| Crystal | Symmetry | Method | E_f [eV/atom] |
|---|---|---|---|
| La3SiTe2 | Fddd | r2SCAN+rVV10 | -1.58 |
| LuZnFeO4 (lutetium zinc iron oxide) | C2/m | HSE06 | -2.38 |